Calculated properties

Calculations on NaLiRu2O6 (space group C2) with N12 (remark: doubtful: the cell and its end members may not have kept one structure) yield an energy of mixing from LiRuO3 and NaRuO3 in the C2/m structure of 20.94 meV/atom.